tetragonal ScSi2NbO8 in I-4m2, on the lattice of LuSi2NbO8
functional: DFT-PBEsol
hole mass (harmonic mean over directions): 2.279 m_e

monoclinic ordered Ge0.25Si0.75O2 in P2/m, +1% biaxial strain in the (001) plane
functional: DFT-PBEsol
hole mass (harmonic mean over directions): 1.242 m_e
energy relative to the unstrained cell: 2.487 meV/atom
mean in-plane stress, positive in tension: 5.170 GPa

monoclinic ordered CuIn0.5Ga0.5O2 in C2/m
functional: mBJ
remark: doubtful
hole mass (harmonic mean over directions): 3.323 m_e

YNbO4 in P-4m2, at 5 GPa
functional: DFT-r2SCAN
hole mass (harmonic mean over directions): 1.364 m_e

Ta2O5 in Pmm2
functional: PW91
hole mass (harmonic mean over directions): 1.871 m_e

rhombohedral B5AsSb4 in R3m
functional: WC
hole mass (harmonic mean over directions): 0.214 m_e

monoclinic ordered CdS0.125Se0.875 in Pm, +4.5% shear strain between [100] and [010]
functional: DFT-PBE
hole mass (harmonic mean over directions): 0.215 m_e

tetragonal ordered Na0.5Li0.5TaO3 in P4/mmm
functional: DFT-r2SCAN
remark: doubtful
hole mass (harmonic mean over directions): 1.784 m_e

tetragonal ordered Ba0.5Sr0.5HfO3 in P4/mmm, -2.4% uniaxial strain along [001]
functional: DFT-PBEsol
remark: doubtful
hole mass (harmonic mean over directions): 1.176 m_e

monoclinic ordered Sn0.5Ge1.5SiN4 in Pm, +1.5% shear strain between [001] and [010]
functional: DFT-PBE
remark: doubtful
hole mass (harmonic mean over directions): 1.565 m_e

LaPb2TaO6 in R-3
functional: DFT-PBEsol
remark: doubtful
hole mass (harmonic mean over directions): 0.762 m_e

tetragonal K2NaCl3 in I4/mmm, -1% biaxial strain in the (001) plane
functional: DFT-r2SCAN
hole mass (harmonic mean over directions): 1.944 m_e

monoclinic In5Al2N7 in C2, +1.6% biaxial strain in the (001) plane
functional: rev-vdW-DF2
hole mass (harmonic mean over directions): 0.181 m_e

trigonal GeBi3SbTe7 in P3m1, -0.75% biaxial strain in the (0001) plane
functional: rVV10
hole mass (harmonic mean over directions): 0.088 m_e
energy relative to the unstrained cell: 0.774 meV/atom
mean in-plane stress, positive in tension: -0.496 GPa

Na2BiSbO6 in R3, -0.5% biaxial strain in the (0001) plane
functional: DFT-r2SCAN
remark: doubtful
hole mass (harmonic mean over directions): 6.351 m_e

rhombohedral ordered SnS1.75Se0.25 in R3m, -2.4% biaxial strain in the (10-10) plane, other dimensions held
functional: DFT (LDA)
remark: doubtful
hole mass (harmonic mean over directions): 0.673 m_e

orthorhombic Hf2N2O in Imm2
functional: DFT-PBE
hole mass (harmonic mean over directions): 1.875 m_e
shear modulus (Hill average): 22.30 GPa
Young's modulus (Hill average): 60.67 GPa
Poisson's ratio (Hill average): 0.360
longitudinal speed of sound in a polycrystal: 3.960 km/s

rhombohedral GaScO3 in R3c
functional: DFT-PBE
remark: doubtful
hole mass (harmonic mean over directions): 2.107 m_e

rhombohedral Al2O3 in R-3, -4.5% biaxial strain in the (0001) plane, other dimensions held
functional: mBJ
remark: doubtful
hole mass (harmonic mean over directions): 1.631 m_e

trigonal ordered Ga0.625Al0.375Se in P3m1
functional: PBE+D3
hole mass (harmonic mean over directions): 0.299 m_e

tetragonal ordered Cs0.5Rb0.5PbBr3 in P4/mmm
functional: PBE+D3(BJ)
hole mass (harmonic mean over directions): 0.141 m_e

tetragonal ordered Ba0.5Sr0.5TiO3 in I4mm, +1.5% uniaxial strain along [100]
functional: GLLB-SC
remark: doubtful
hole mass (harmonic mean over directions): 1.381 m_e

InAl2P3 in P3m1, -3.6% biaxial strain in the (0001) plane, other dimensions held
functional: DFT-PBEsol
hole mass (harmonic mean over directions): 0.317 m_e
energy relative to the unstrained cell: 36.98 meV/atom
mean in-plane stress, positive in tension: -8.038 GPa

cubic Na2MnF6 in Fm-3m
functional: DFT-PBEsol
remark: doubtful
hole mass (harmonic mean over directions): 4.509 m_e

orthorhombic ordered Zr0.25Ti0.75O2 in Cmmm, +1.5% shear strain between [100] and [010]
functional: GFN1-xTB (tight binding)
hole mass (harmonic mean over directions): 0.903 m_e
energy relative to the unstrained cell: 0.263 meV/atom
shear stress: 0.589 GPa

orthorhombic BaCaAsI in Pmm2
functional: DFT-r2SCAN
hole mass (harmonic mean over directions): 1.331 m_e

trigonal Sn3SSe5 in P3m1
functional: rev-vdW-DF2
hole mass (harmonic mean over directions): 0.642 m_e

rhombohedral ordered SnZr0.5Ti0.5O3 in R3m
functional: LAK
hole mass (harmonic mean over directions): 0.775 m_e

tetragonal ordered Hf0.5Ti0.5O2 in P-4m2, on the lattice of HfSnO4
functional: BLYP
hole mass (harmonic mean over directions): 1.554 m_e

rhombohedral ordered W0.5Mo0.5S1.5Se0.5 in R3m, -3% biaxial strain in the (0001) plane
functional: rev-vdW-DF2
hole mass (harmonic mean over directions): 1.061 m_e
energy relative to the unstrained cell: 29.70 meV/atom
mean in-plane stress, positive in tension: -8.808 GPa

rhombohedral YScB2O6 in R-3, +1% biaxial strain in the (0001) plane
functional: DFT-PBE
hole mass (harmonic mean over directions): 1.685 m_e
energy relative to the unstrained cell: 1.854 meV/atom
mean in-plane stress, positive in tension: 2.851 GPa

monoclinic ordered SnS0.75Se1.25 in Cm, -2% biaxial strain in the (100) plane
functional: DFT (LDA)
hole mass (harmonic mean over directions): 0.411 m_e
energy relative to the unstrained cell: 8.161 meV/atom
mean in-plane stress, positive in tension: -2.865 GPa